Computed values

## Ag substituting for Ni at the Σ3 (111)[1-10] symmetric tilt grain boundary in CsCl-type NiAl, most stable site, one solute atom per 0.57 nm²
DFT (r2SCAN) results
shortest Ag-Ni distance from the solute: 2.43 Å
shortest Ag-Al distance from the solute: 2.51 Å
Bader charge of the Ag solute: -1.73 e
Voronoi volume of the Ag solute: 13.5 Å³